Calculated properties

formula; space group; case; method; remark; result
La2Fe2GeSi; P4mm; neutral iron interstitial, supercell of 24 atoms; MS-B86bl; -; density of states within about 0.4 eV of the Fermi energy 0.788 states/eV per atom
YSc2Al; P4mm; lead-for-aluminum substitution, 1/8 substitution; r2SCAN+rVV10; -; density of states within about 0.4 eV of the Fermi energy 1.128 states/eV per atom
Zr2Ni12Si7; P-3; gallium-for-silicon substitution (6-fold site), 1/14 substitution; r2SCAN-L; doubtful: the average over energy may be far from the value at the Fermi level itself, and can even change the other way; density of states within about 0.4 eV of the Fermi energy 0.534 states/eV per atom
La2Zn6Ge3; P-62m; -; r2SCAN+SOC; -; density of states within about 0.4 eV of the Fermi energy 0.150 states/eV per atom
Y4Se3S; Pm-3m; titanium-for-yttrium substitution (next to 6 Se), 1/16 substitution; r²SCAN; doubtful: the average over energy may be far from the value at the Fermi level itself, and can even change the other way; density of states within about 0.4 eV of the Fermi energy 0.515 states/eV per atom
BaAuAl6; P4/mmm; -; HSE06; -; density of states within about 0.4 eV of the Fermi energy 0.217 states/eV per atom
Cu3AsS4; P-43m; Fe substituting for Cu, 1 in 12; LDA; -; "density of states within about 0.4 eV of the Fermi energy 0.386 states/eV per atom; degree of spin polarisation around EF 0.38 %; total spin moment ms of the cell 3.604 Bohr magnetons; largest on-site spin moment 2.817 Bohr magnetons"
Ca2Ir3PdGe4; P-4m2; neutral iridium-site vacancy (4-fold site), supercell of 30 atoms; HSE06; -; density of states within about 0.4 eV of the Fermi energy 0.413 states/eV per atom
Ga5As2Sb3; Cm; neutral Ga vacancy (site 2 of 5), 30-atom cell; r²SCAN; -; density of states within about 0.4 eV of the Fermi energy 0.276 states/eV per atom
In5Al; Fmmm; gallium-for-aluminum substitution, 1/4 substitution; r²SCAN; -; density of states within about 0.4 eV of the Fermi energy 0.413 states/eV per atom
Pd5CuAs; P4/mmm; -; HSE06; -; density of states within about 0.4 eV of the Fermi energy 0.354 states/eV per atom
NaCl-type InAs; -; neutral indium-on-arsenic antisite, supercell of 32 atoms; HSE06; -; density of states within about 0.4 eV of the Fermi energy 0.371 states/eV per atom
Nb4Mo5; I4/mmm; -; rMS-RPBEl; -; density of states within about 0.4 eV of the Fermi energy 0.640 states/eV per atom
Zr3Ta2WC6; P1; boron-for-carbon substitution (next to 2 Ta, 1 W and 3 Zr), 1/18 substitution; PBEsol; -; density of states within about 0.4 eV of the Fermi energy 0.307 states/eV per atom
Ca2Ir5B4; Fmmm; copper-for-iridium substitution (site 3 of 3), 1/15 substitution; PBEsol; -; density of states within about 0.4 eV of the Fermi energy 0.225 states/eV per atom
Pd7Au3Zn2; Fmmm; Al substituting for Zn, 1 in 6; PBEsol; -; density of states within about 0.4 eV of the Fermi energy 0.695 states/eV per atom
Sc4Ga2CN; P-3m1; neutral gallium-on-scandium antisite (next to 3 C), supercell of 32 atoms; optB88-vdW; -; density of states within about 0.4 eV of the Fermi energy 0.517 states/eV per atom
Hf8C3As2N3; P-3m1; oxygen-for-nitrogen substitution (site 1 of 2), x_O = 16.7%; r²SCAN; -; density of states within about 0.4 eV of the Fermi energy 0.220 states/eV per atom
Ca4Pd3Ag; Pmm2; -; SOGGA; -; density of states within about 0.4 eV of the Fermi energy 0.375 states/eV per atom
NpFe4Al8; I4/mmm; silicon-for-aluminum substitution (14-fold site), x_Si = 6.25%; r2SCAN+SOC; -; "density of states within about 0.4 eV of the Fermi energy 0.569 states/eV per atom; total spin moment ms of the cell 19.2 Bohr magnetons; largest on-site spin moment 3.160 Bohr magnetons; maximum absolute local orbital moment 1.386 Bohr magnetons"
Y6VO12; R-3; -; r2SCAN+rVV10; -; "density of states within about 0.4 eV of the Fermi energy 0.365 states/eV per atom; degree of spin polarisation around EF -39.48 %; largest on-site spin moment 0.160 Bohr magnetons"
YCu3P2; P-1; -; PBEsol; -; density of states within about 0.4 eV of the Fermi energy 0.250 states/eV per atom
CaFePN; P4/nmm; sodium-for-calcium substitution, 1/8 substitution; r2SCAN+SOC; -; density of states within about 0.4 eV of the Fermi energy 0.307 states/eV per atom
AgCu2TiS4; I-42m; selenium-for-sulfur substitution, 1/16 substitution; PBEsol; -; density of states within about 0.4 eV of the Fermi energy 0.615 states/eV per atom